Task: estimate the optB88-vdW//rev-vdW-DF2 result for RhH(CO)4(ads) → Rh(CO)4(ads) + H(ads) on Rh(111) at an O precoverage of 7.9 nm⁻² (supercell area of 1.01 nm²) (remark: the same calculation in rev-vdW-DF2 missed its lab check on clean surfaces' barriers; a ligand is bound by another atom than usual; the layer rearranges into a higher form than its reference, and a lower one may exist; an adsorbed state may be short-lived; it may split as it lands; the search may have missed a lower arrangement of the layer; the saddle is mainly another motion than the bond's breaking).
Answer: barrier height from the adsorbed reactant to the transition state 0.12 eV

Q: What does r²SCAN give for tetragonal (P42/nmc) Hf0.5Zr0.5O2 with K on 6.25% of the cation sites and compensating vacancies on 4.69% of the O sites (stress-free, one quasi-random Hf15Zr15K2O61 cell) (remark: not checked against measurements; the tetragonal cell is distorted, and is tetragonal only on average)?
A: The average ion-clamped dielectric constant ε∞ is 4.71.

Task: estimate the HSE06 on r2SCAN geometries result for an O atom (bonded to 4 Zn; 3.24 Å from the defect) at an O vacancy (charge 0; the missing O was bonded to 4 Zn; nearest metals Zn at 1.6 Å, Zn at 1.7 Å, Zn at 1.8 Å, Zn at 1.8 Å and Ga at 3.5 Å) in amorphous mixed oxide of indium, gallium and zinc in the atomic proportions 1:1:4 (remark: such values missed their lab check; a learned potential made the glass).
Answer: C_Q (e²qQ/h) of ¹⁷O 2.35 MHz

Q: What does HSE06 give for Mg on In's site next to Zr on In's site in bixbyite In2O3 (Ia-3) (in its lowest form at each charge) (remark: not checked against measurements)?
A: The minimum principal component of the elastic dipole tensor for q = 0 (positive = expansive) is -6.3 eV, the intermediate eigenvalue of the elastic dipole tensor in charge state 0 (positive for lattice expansion) is -5.7 eV and the largest principal value of the elastic dipole tensor in charge state 0 (positive for lattice expansion) is -5.3 eV.

Q: What does PBEsol give for Zr-substituted SrZrO3 perovskite (1 Zr replacing Sr, 1 Sr vacancy, 8-f.u. cell) (most favourable arrangement found, vanishing stress tensor, Pmm2, pseudocubic setting a ≤ b ≤ c, single domain at 0 K, mechanically clamped) (remark: the same calculation in r2SCAN+rVV10 missed its lab check; the cell is polar, so this may be a frozen ferroelectric's response)?
A: The ⟨εs⟩ is 39.1, the static κ along the a axis is 54.9, the static relative permittivity along the b axis is 31.7 and the εc(0) is 30.6.

Task: estimate the r²SCAN result for an O atom (neighbours Zn at 1.92 Å (which has 5 O), In at 2.14 Å (5 O), In at 2.28 Å (6 O), In at 2.44 Å (5 O)) in amorphous In-Ga-Zn oxide (In:Ga:Zn = 3:2:1) (defect-free, quenched sample 4) (remark: not checked against measurements; a learned potential made the glass).
Answer: initial-state O 1s core-level binding energy shift relative to the O average in the defect-free film -0.19 eV

Task: estimate the r²SCAN result for an O atom (bonded to 1 In and 2 Ga; 2.96 Å from the defect) at an O vacancy (charge +2; the missing O was bonded to 1 In, 1 Ga and 1 Zn; nearest metals Zn at 2.4 Å, Ga at 2.8 Å, In at 2.9 Å, Ga at 3.1 Å and Ga at 3.2 Å) in amorphous In-Ga-Zn oxide (In:Ga:Zn = 1:2:1) (remark: such values missed their lab check; a learned potential made the glass).
Answer: C_Q (e²qQ/h) of ¹⁷O 6.05 MHz and electric field gradient asymmetry parameter 0.15

Task: estimate the DD-RSH-CAM result for a gold-on-indium substitution (Au_In) in Al3As4In (P-43m, no. 215) (ordered phase of the alloy) (remark: spin-orbit coupling matters here, and is left out; less sure for a partly filled d or f shell; a lower state may be missing).
Answer: (0/+1) donor level above the valence band 0.36 eV, (0/+1) donor level below the conduction band 1.90 eV, (-1/0) acceptor level above the valence band 0.69 eV and (-1/0) acceptor level below the conduction band 1.57 eV

Q: What does r²SCAN give for Be on In's site next to P on In's site in zinc-blende InP (F-43m) (charge 0, Cs symmetry, atom: the defect's Be, with 4 P as neighbours) (remark: further local modes may be missing)?
A: The single-atom spring constant k_max along the stiffest direction with all other atoms clamped is 6.49 eV/Å², the on-site IFC (intermediate axis, other atoms fixed) is 5.88 eV/Å² and the smallest eigenvalue of the on-site force-constant matrix with all other atoms held fixed is 4.40 eV/Å².

Q: What does PBE0-D3(BJ)/SMD//B3LYP-D4 give for the reaction of the F⁻ anion with SiF3–OSi(OH)3 (model compound for SiO2) that cleaves the Si–O linkage in water (associative attack at 1 molar etchant, with 2 more water molecules included explicitly) (remark: this method missed its lab check; no saddle was found, so a constrained structure stands in for it)?
A: The ΔG‡(TS1) vs. separated reactants (Si–F formation, 25 °C) is 1.7 kJ/mol.

Q: What does PBEsol ΔSCF on r2SCAN+rVV10 geometries give for a C atom (in C4FeO4; bonded to O and Fe; one of 4 alike) of the adsorbed product of the step Fe(CO)5 → Fe(CO)4* + CO on low-cristobalite SiO2 (101) facet terminated by single silanols at 4.9/nm² (coverage 0.61 × 10¹⁴ cm⁻²) (remark: its lab check passed, but had no case like this; the product may have lower forms; less sure, as electrons probably drifted into a level that the hole pulls down)?
A: The C 1s binding energy (referenced to the vacuum level of the adsorbate-free surface, calibrated to one measured line) is 292.47 eV.

Q: What does r2SCAN with half a core hole give for an O atom (neighbours In at 2.12 Å (which has 6 O), In at 2.15 Å (5 O), In at 2.20 Å (6 O), In at 2.27 Å (5 O)) in amorphous mixed oxide of indium, gallium and zinc in the atomic proportions 10:1:1 (no defects, quench #7, broadening = 1 eV, energy calibrated to expt. ZnO peak) (remark: such values missed their lab check; a learned potential made the glass)?
A: The O K-edge absorption threshold (taken at a cross-section of 0.25 Mb) is 531.77 eV, the O K-edge XAS intensity-weighted average energy (IWAE, 528–548 eV) is 538.24 eV, the X-ray absorption peak energy Ep (O K edge, 1st of 2 peaks) is 533.9 eV and the absorption peak position E_peak at the O K edge (peak 2 of 2) is 538.7 eV.

Task: estimate the r2SCAN on HSE06 geometries result for a pair made of a nitrogen-on-oxygen substitution and an aluminum-on-yttrium substitution (N_O–Al_Y) in cubic yttrium sesquioxide (Ia-3, no. 206) (charge 0, spin 1/2, on the Y site with 6 O at a mean 2.28 Å, about C1 symmetry, nucleus: O with 4 Y at 2.23 to 2.34 Å, 3.14 Å from the atom with the most spin) (remark: in a test radical the isotropic part was over 25% off the all-electron value).
Answer: ¹⁷O hyperfine coupling (Axx + Ayy + Azz)/3 -7.63 MHz and axial component of the ¹⁷O hyperfine tensor, (A∥ − A_iso)/2 -3.76 MHz

Task: estimate the r2SCAN+rVV10//rev-vdW-DF2 result for single H atom on the Ir(211) surface bearing 2.2 CH3C5H4 per nm² (supercell area of 1.82 nm²) (remark: the same calculation in rev-vdW-DF2 missed its lab check on clean surfaces).
Answer: energy of formation from H2(g) -0.68 eV

Q: What does HSE06 give for a pair made of an interstitial oxygen atom and a vacant silicon site (O_i–Va_Si) in 4H-carborundum (Si(h) site, total magnetization 1 μ_B (q = +1) and 0 μ_B (q = 0)) (remark: the same atoms are lower as another defect; the spin is unsure; may be a broken-symmetry spin state)?
A: The mass-weighted atomic displacement between the relaxed +1 and 0 charge states is 2.73 amu^½ Å and the largest atomic displacement between the +1 and 0 charge states is 0.42 Å.

Task: estimate the PBEsol at r2SCAN's lattice result for a pair made of an yttrium-on-lanthanum substitution and a silicon-on-lanthanum substitution (Y_La–Si_La) in hexagonal lanthanum sesquioxide (charge state +1, C1 symmetry, close to Cs).
Answer: average Si–O bond length over 4 bonds to the defect Si 1.669 Å